First-principles data

Li15Mg9Pd11AgSn12 (P3m1), wavelength: 633, thickness: 10
functional: r2SCAN+rVV10
color coordinate a*: 57
CIELAB b*: -17
C* value in CIELAB colour space: 60
fraction of incident solar radiation absorbed by a flat surface: 32 %
luminous transmittance in daylight (10 nm film): 82 %
hyperbolic bandwidth: 0.00 eV

LiCaMgPTe (P3m1)
functional: MPB, on r2SCAN with the gap of HSE06
smallest distance between the centers of two waveguides for 532 nm light: 504 nm

tetragonal YCu₂Si₂ (I4/mmm)
functional: r2SCAN
crystal density: 5.80 g/cc
ΔE vs. competing phases: -100 meV/atom
atomization energy per atom: 4.88 eV atom⁻¹
electronic density of states at the Fermi level N(EF): 0.23 per eV per atom

trigonal MnGe₄Te₂ (P-3m1)
functional: r2SCAN+rVV10
calculated bandgap: 0.00 eV

rhombohedral Zn₃InNS₃ (R3m), temperature: 300, grain: 20
functional: r2SCAN+rVV10
c-axis lattice thermal conductivity at 300 K from the Boltzmann transport equation with r2SCAN: 21.00 W/(m K)

trigonal Hf₂N₂Cl (P-3m1), (0001) facet
functional: r2SCAN
specific surface energy: 0.19 J m⁻²

monoclinic La₂W₃O₁₂ (C2/c)
functional: r2SCAN+U
crystal density: 6.55 g/cc
ΔE vs. competing phases: 1 meV/atom
measured: density 6570 kg/m³

orthorhombic ZnIn₂SnN₄ (Pmn2₁)
functional: r2SCAN
atomic volume: 14.5 Å³/atom

IrBe4Al (F-43m), temperature: 300, grain: 20
functional: r2SCAN+rVV10
c-axis lattice thermal conductivity at 300 K from the Boltzmann transport equation with r2SCAN: 30.30 W/(m K)

cubic (SF₃)(BF₄) (P2₁3), (201) facet
functional: r2SCAN+rVV10
remark: perhaps lowered by a distortion
specific surface energy: 0.16 J m⁻²

triclinic Pb₃CrO₆ (P-1), (01-1) facet, no spin
functional: r2SCAN
specific surface energy: 0.32 J m⁻²

cubic HfOS (P2₁3), carriers: holes
functional: full matrix elements in PBEsol, on HSE06's bands
μp (full-matrix-element calculation): 42 cm² V⁻¹ s⁻¹